DFT results

We ran HSE on the point defect Zrᵢ⁰ in tetragonal Sc₂ZrGaN (#123) (supercell of 30 atoms) and found that its DOS near EF (about ±0.4 eV) is 0.389 states/eV per atom.
We ran SCAN on shandite-type Rh₃Pb₂S₂ and found that its DOS near EF (about ±0.4 eV) is 0.482 states/eV per atom.
When Cu substituting for Mn in MnB (Cmcm) (1 in 12) is calculated with r²SCAN, the DOS near EF (about ±0.4 eV) is 0.354 states/eV per atom, the spin polarization ratio near the Fermi energy is 3.31 %, the total spin magnetic moment of the cell is 23.19 μ_B and the maximum atom-resolved spin moment is 2.350 μ_B.
When the point defect Lu_Sc in rhombohedral BaSc₂Ni₉ (#166) (12.5% Lu doping) is calculated with GGA-PBEsol, the DOS near EF (about ±0.4 eV) is 1.065 states/eV per atom, the spin polarization ratio near the Fermi energy is -9.73 % and the maximum atom-resolved spin moment is 0.119 μ_B.